DFT results

We ran r2SCAN on antiperovskite Sc3AlC (#221) and found that its net spin moment is 0.0 Bohr magnetons per atom.
We ran PBE on LuPtSi2 (#71) and found that its net spin moment is 0.0 Bohr magnetons per atom.
When LiV2O4 (#74) is calculated with r2SCAN+U, the net spin moment is 0.0 Bohr magnetons per atom.
When RbTlTe2 (#140) is calculated with r2SCAN, the net spin moment is 0.0 Bohr magnetons per atom.
We ran r2SCAN on BaHgS2 (Pmc21) and found that its net spin moment is 0.0 Bohr magnetons per atom.
We ran r2SCAN+D4 on Ge2SbTe2 (#160) and found that its net spin moment is 0.0 Bohr magnetons per atom.
When ZrTiGa (#129) is calculated with r2SCAN, the net spin moment is 0.3 Bohr magnetons per atom.
We ran HSE06 on BaAg2SiS4 (I-42m) and found that its net spin moment is 0.0 Bohr magnetons per atom.
When KCuO2 (#63) is calculated with r2SCANh, the net spin moment is 0.0 Bohr magnetons per atom.
We ran r2SCAN on RbPF6 (P63/mmc) and found that its net spin moment is 0.0 Bohr magnetons per atom.
We ran PBE on Cs2TlI3 (Cmc21) and found that its net spin moment is 0.0 Bohr magnetons per atom.
We ran r2SCAN on PbMgTi2O6 (R-3) and found that its net spin moment is 0.0 Bohr magnetons per atom.